We ran WC on tetragonal MgInI2Cl (P4/mmm, no. 123) and found that its volume is 31.7 Å³/atom.
We ran DFT (r2SCAN) on cubic Li3TaSe4 (P-43m, no. 215) and found that its volume is 30.6 Å³/atom.
When trigonal Pd2Sn3 (P-3m1, no. 164) is calculated with hybrid DFT (HSE06), the volume is 21.4 Å³/atom.
When cubic NaLi2Sb (Fm-3m, no. 225) is calculated with DFT (r2SCAN), the volume is 19.6 Å³/atom.